First-principles data

manganese tungstate in P-1
functional: PBEsol
remark: not the ground state; doubtful: it relaxed to a cell whose proportions differ from the given one's by over 8%; without LO-TO splitting
top zone-centre optical mode: 794 cm^-1
observed: MnWO4 (wolframite, P2/c): highest zone-centre phonon 885 cm⁻¹ (highest Raman-active mode (Ag); infrared modes not listed, Raman spectroscopy)

ScSb₃Se₄TeS in Pm
functional: HSE06+D3(BJ)
mh* (harmonic average over directions): 0.204 m0
highest zone-center phonon frequency of the computed cell: 264.9 cm^-1
energy of mixing ΔE_mix (reference states: ScSb₃Se₄Te₂ and ScSb₃Se₄S₂, both in space group Pm): 23.77 meV atom⁻¹

Cu6SnWSe4S4 in Imm2, +0.8% biaxial strain in the (010) plane
functional: HSE06
computed bandgap: 1.37 eV

lutetium niobate in Cmc2₁
functional: r²SCAN
me*: 1.50 m0

Li₆YLuAs₄ in C2/m, (100) in-plane biaxial strain of +3%
functional: HSE06
remark: without LO-TO splitting
top zone-centre optical mode: 433 cm^-1

SrCuH₃ in Cmc2₁, under an applied pressure of 5 GPa
functional: r²SCAN
static εr: 10.7

In₄GaP₃Sb₂ in R3m
functional: SOGGA
computed bandgap: 0.00 eV

SiBiSe₃ in P-31m
functional: LDA
bulk modulus: 30 GPa

TlGa₄AlSb₆ in P3m1
functional: PBEsol
lowest zone-center optical phonon frequency (negative if imaginary): 20.86 cm^-1

Hf₂PtAu in Cmmm
functional: HSE06
computed bandgap: 0.00 eV

NaMoCl₆ in R-3, +1% strain applied along the [0001] axis
functional: SCAN
electronic density of states near the Fermi level (within about 0.2 eV): 0.587 states/eV per atom
degree of spin polarisation around EF: 100 %
largest atomic spin magnetic moment: 0.955 μB

Mg₂Hg₂RhNi in C2
functional: OFR2
electronic density of states near the Fermi level (within about 0.4 eV): 0.436 states/eV per atom